Computed values

EuNi2 in P6_3/mmc, No. 194
functional: r2SCAN
shear modulus: 40 GPa
Young's modulus: 105 GPa